First-principles data

At the r2SCAN+rVV10 level, AlF3(10-14) (R-3c) deposited on AgSbF6(110) (Ia-3) shows a work of interfacial separation of 0.67 J m⁻², a closest atomic contact across the interface of 1.90 Å and an interfacial dipole of 1.32 eV. According to r2SCAN+rVV10 with HSE06 band edges, P63/mmc YCuO2(11-20) on Ima2 Sr2In2O5(100) has a VBO (film − the substrate) of -0.35 eV and a CBO (film − the substrate) of 1.28 eV. At the HSE level, substitutional P on the Si site at the TiC(111)/4H-SiC(000-1) interface (3.05×10¹⁴/cm²) (remark: a nearly equal site gives another shift; the Fermi level reaches a band edge; an idealized interface; the same calculation in r2SCAN failed its lab check on Si and Ge) shows a ΔφBn, doped minus clean interface of -0.48 eV. According to r2SCAN with hybrid band edges, the B0.6Y0.4O0.91N0.39/4H-SiC insulator-semiconductor interface (remark: a learned potential made the glass) has a VBO (semiconductor − the insulator) of 1.433 eV. At the r2SCAN with HSE06 band edges level, a film of WSi2 on diamond(001) (remark: this method failed its lab check) shows a φBn of 4.41 eV and a φBp of 0.89 eV. At the r²SCAN level, O in place of As at the interface of NiAl(001) on GaAs(001) (1.56×10¹⁴ per cm²) (remark: an idealized interface; this method failed its lab check on Si and Ge) shows a barrier height for electrons (ΦB,n) of 0.55 eV and a p-type Schottky barrier height of 0.41 eV. According to HSE06+SOC, the interface of GaAs0.75P0.25 with AlAs on a (110) GaAs substrate has a CBO (second layer − the first layer) of 0.008 eV, a VBO (first layer − the second layer) of 0.493 eV, a calculated Eg(first layer) of 1.468 eV and a calculated Eg(second layer) of 1.969 eV. At the r²SCAN level, a film of TaB2 on c-BN(110) shows an interface energy E_int of 3.20 J m⁻². At the r²SCAN level, a film of V3Ta on ZrO2 (remark: a learned potential made the glass) shows a work function of the metal surface exposed by separating the interface of 3.969 eV and a rigid work of separation of 3.800 J m⁻². According to a dielectric-dependent hybrid+SOC, the interface of SrHfO3 with LaScO3 on a (001) SrHfO3 substrate has a VBO (first layer − the second layer) of -0.478 eV, a calculated Eg(first layer) of 6.437 eV and a calculated Eg(second layer) of 6.132 eV. According to r2SCAN+rVV10 with HSE06 band edges, ZrO2(110) (Fm-3m)/AlF3(01-12) (R-3c) has a VBO (film − the substrate) of 7.70 eV and a CBO (film − the substrate) of 1.95 eV. At the r2SCAN+rVV10 with HSE06 band edges level, RuAl(110) on ZrO2(−111) (baddeleyite structure) shows a φBn of 1.54 eV. At the r2SCAN+rVV10 level, HfMo2(100) (Fd-3m) deposited on Ni2Ge(100) (Pnma) shows a work of interfacial separation of 4.32 J m⁻², a closest atomic contact across the interface of 2.56 Å and a Φ(film) − Φ(substrate) of -0.99 eV. At the r2SCAN+rVV10 with HSE06 band edges level, Si3Ge(112) (P-4m2) [diamond structure (110)]/InAs(110) (F-43m) shows a VBO (film − the substrate) of 0.77 eV and a CBO (film − the substrate) of 1.31 eV. According to r2SCAN with HSE06 band edges, a film of Re on H-terminated diamond(110) (remark: this method failed its lab check) has a φBn of 4.85 eV and a φBp of 0.44 eV. At the r2SCAN+rVV10 level, LaOBr(001) (P4/nmm) deposited on Rh(100) (Fm-3m) (remark: this method missed its lab check) shows an out-of-plane static dielectric constant of the film material (bulk value) of 11.1 and a bulk high-frequency dielectric constant of the film material along the film normal of 4.27. According to r2SCAN+rVV10, Pnma NiGe(101) on P-3m1 SiTe2(10-10) has a work of interfacial separation of 1.40 J m⁻², a closest atomic contact across the interface of 2.27 Å and a Φ(film) − Φ(substrate) of 0.06 eV. At the r2SCAN+rVV10 level, Fm-3m ThP(100) on P-4m2 CdZnTe2(001) [zincblende (100)] (remark: this method failed a lab check: work of separation) shows a work of interfacial separation of 0.82 J m⁻². According to r2SCAN+rVV10 with HSE06 band edges, LaPt2(110) (Fd-3m) on LaAlO3(10-14) (R-3c) (remark: this method failed a lab check: a barrier's change between two metals on one substrate) has a φBn of 2.39 eV and a φBp of 2.86 eV. According to r2SCAN+rVV10, CuInTe2(110) (I-42d)/ZnTe(110) (F-43m) (remark: this method missed its lab check) has a CBO (film − the substrate) of -0.76 eV. At the r2SCAN+rVV10 with HSE06 band edges level, Pt2Si(100) (I4/mmm) on ZnSiN2(100) (Pna21) (remark: this method failed a lab check: a barrier's change between two metals on one substrate) shows a φBn of 2.71 eV and a φBp of 2.17 eV. According to r2SCAN+rVV10 with HSE06 band edges, Ca2ZnN2(110) (I4/mmm)/La2SiO5(010) (P21/c) has a VBO (film − the substrate) of 2.59 eV and a CBO (film − the substrate) of -2.06 eV. At the r2SCAN+rVV10 level, LaCu2(0001) (P6/mmm) deposited on CuAl2(110) (I4/mcm) shows a work of interfacial separation of 2.78 J m⁻², a closest atomic contact across the interface of 2.33 Å and a Φ(film) − Φ(substrate) of -0.18 eV. At the r2SCAN+rVV10 level, Ca4Bi2O(001) (I4/mmm) deposited on SiC2N4(100) (Pn-3m) shows a work of interfacial separation of 1.07 J m⁻², a closest atomic contact across the interface of 2.38 Å and an interfacial dipole of -2.14 eV.